Q: What does r2SCAN give for Mg on Ga's site next to interstitial Ga in beta-Ga2O3 (C2/m) (charge +2, on the Ga site with 4 O at 1.84 to 1.87 Å and the Ga site with 6 O at 1.94 to 2.07 Å, atom: Mg with 6 O at 1.85 to 2.46 Å and 1 Ga at 2.55 Å, part of the defect)?
A: The ground-state Bader charge of Mg is 1.67 e.

Q: What does r2SCAN give for the Mg–F complex (Mg_Ga–F_i) in wurtzite GaN (charge -2, atom: Mg with 1 F at 1.88 Å and 4 N at 2.05 to 2.14 Å, part of the defect)?
A: The ground-state Bader charge of Mg is 1.64 e.

Q: What does r2SCAN give for a substitutional Mg impurity at the Si site (Mg_Si) in CoSi2 (Fm-3m, #225)?
A: The Bader charge on Mg is 1.59 e, the magnetic moment on the Mg atom is 0.0 μB, the defect relaxation volume is 6.7 Å³, the minimum Mg-Co distance is 2.41 angstrom and the minimum Mg-Si distance is 2.70 angstrom.

Task: estimate the r2SCAN result for the Mg–vacancy complex (Mg_Hf–Va_O) in monoclinic HfO2 (P21/c, #14) (charge 0, on the O site with 3 Hf at 2.04 to 2.14 Å, atom: Mg with 6 O at 2.05 to 2.28 Å, part of the defect).
Answer: ground-state Bader charge of Mg 1.70 e

Q: What does r2SCAN on r2SCAN+rVV10 geometries give for a surface Mg atom (bonded to 5 O, and to O of the adsorbate; 0.1 Å above the adsorbate-free surface's top heavy atom) beside intact adsorbed MeOH on bare MgO (100) substrate (adsorbate coverage of 0.71 per nm²)?
A: The Bader charge on Mg in the ground state is 1.68 e and the Q_Bader of Mg (final state, incl. core-hole charge) is 2.29 e.

Q: What does r2SCAN give for the In–Mg complex (In_Zn–Mg_Zn) in wurtzite ZnO (P63mc, #186) (charge +1, atom: Mg with 4 O at 1.94 to 1.99 Å, part of the defect)?
A: The ground-state Bader charge of Mg is 1.66 e.

Task: estimate the r2SCAN+rVV10 result for single Mg atom on suspended single-layer GaS with one V_S in the top face (deposited from above, final relaxed position).
Answer: Bader charge of Mg 1.56 e, Hirshfeld magnetic moment of Mg 0.00 μB, total magnetic moment 0 μB, shortest Mg-S distance 2.32 angstrom and shortest Mg-Ga distance 2.63 angstrom

Task: estimate the r2SCAN+rVV10 result for single Mg atom on freestanding 1H-MoSe2 monolayer with one Se vacancy in the top Se layer (adsorption site on approach from below).
Answer: Bader charge of Mg 1.04 e, Hirshfeld magnetic moment of Mg 0.66 μB, total magnetic moment 0 μB and shortest Mg-Se distance 2.67 angstrom

Q: What does r2SCAN give for an extra Mg atom in amorphous In2O3 (charge +2, mean over cells' lowest sites) (remark: a learned potential made the glass)?
A: The Bader charge of Mg is 1.74 e and the total magnetic moment is 0 μB.

Q: What does r2SCAN (VASP) give for Mg_In at the (111) intrinsic stacking fault in InP (F-43m, #216) (defect charge of -1)?
A: The Bader charge on Mg at the site closest to the fault plane is 1.6 e, the distance from Mg on the site closest to the fault plane to its nearest P neighbor is 2.530 angstrom, the off-center displacement of Mg at the site closest to the fault plane is 0.00 angstrom, the QTAIM charge of Mg at a site remote from the fault is 1.6 e, the distance from Mg to its nearest P neighbor in the bulk-like region far from the fault is 2.526 angstrom and the off-center displacement of Mg far from the fault is 0.00 angstrom.

Q: What does r2SCAN on r2SCAN+rVV10 geometries give for a Mg atom (bonded to 10 C, and to O of the surface) of intact adsorbed MgCp2 on Si(100)-(2×1), with one OH and one H on each dimer, and every OH on the same side of the row (coverage 0.85 per nm²)?
A: The Bader charge on Mg in the ground state is 1.68 e, the Q_Bader of Mg (final state, incl. core-hole charge) is 2.16 e and the adsorbate Bader electron gain in the core-hole state (overstates charge transfer) is 0.12.

Task: estimate the r2SCAN result for Mg migration by the interstitial mechanism in TiC (Fm-3m).
Answer: QTAIM charge of Mg in the ground-state configuration 1.23 e, local magnetic moment on Mg in the most stable configuration 0.0 μB, ΔV_rel (ground state) 19.1 Å³, shortest Mg-C distance in the lowest-energy state 2.12 angstrom and shortest Mg-Ti distance in the lowest-energy state 2.34 angstrom

Q: What does r2SCAN give for the Mg–vacancy complex (Mg_Hf–Va_O) in ordered Hf0.5Zr0.5O2 (Pc, #7) (polar orthorhombic phase, Hf and Zr in alternate (001) planes, charge -2, on the O site with 2 Hf at 2.13 to 2.25 Å and 2 Zr at 2.13 to 2.26 Å, atom: Mg with 6 O at 2.05 to 2.22 Å, part of the defect) (remark: the vacancy's electrons may be shared out unevenly)?
A: The ground-state Bader charge of Mg is 1.70 e.

Q: What does r2SCAN give for Mg on Al's site next to a vacancy of O in alpha-Al2O3 (R-3c) (charge -1, atom: Mg with 5 O at 1.96 to 2.19 Å, part of the defect) (remark: the vacancy's electrons may be shared out unevenly)?
A: The ground-state Bader charge of Mg is 1.63 e.

Task: estimate the r2SCAN result for an interstitial Mg solute atom in hydrogen-containing amorphous silicon nitride (SiN:H, 20% H) (q = +2, average of the lowest-energy sites of the cells) (remark: the glass is a bond-switching model; the guest binds to a flaw of the glass in some cells).
Answer: Bader charge of Mg 1.73 e and total magnetic moment 0 μB

Task: estimate the r2SCAN result for Mg replacing Al at the I_1 fault, (0001) plane, in AlN (P63mc, #186) (defect charge of -1).
Answer: Bader charge on Mg at the site closest to the fault plane 1.69 e, distance between magnesium and its closest atom, for Mg on the site nearest the fault plane 2.023 angstrom, QTAIM charge of Mg at a site remote from the fault 1.69 e and d_NN(Mg) far from the fault 2.021 angstrom

Task: estimate the r2SCAN result for densified a-SiO2 with one extra Mg atom (charge state +2, averaged over cells) (remark: the glass is a bond-switching model).
Answer: Bader charge of Mg in the initial state of the migration 1.79 e, N↑ − N↓ in the initial state of migration 0 μB, closest-atom distance from Mg at the starting site for migration 2.01 angstrom and initial-state strain energy of the glass matrix for migration 1.88 eV

Q: What does r2SCAN give for Mg_Al at the (111) intrinsic stacking fault in AlAs (F-43m, #216) (defect charge of -1)?
A: The Bader charge on Mg at the site closest to the fault plane is 1.60 e, the distance between magnesium and its closest atom, for Mg on the site nearest the fault plane is 2.56 angstrom, the QTAIM charge of Mg at a site remote from the fault is 1.60 e and the d_NN(Mg) far from the fault is 2.552 angstrom.

Q: What does r2SCAN give for an extra Mg atom in amorphous TiO2 (charge +2, mean over cells' lowest sites) (remark: a learned potential made the glass)?
A: The Bader charge of Mg is 1.78 e and the total magnetic moment is 0 μB.

Task: estimate the r2SCAN result for Mg-for-Ta substitution in amorphous Ta4N5 (average over sites) (remark: a learned potential made the glass).
Answer: Bader charge of Mg 1.71 e, Bader atomic volume of Mg 5.0 Å³, local magnetic moment of Mg 0.0 μB and distance between Mg and the closest atom 2.06 angstrom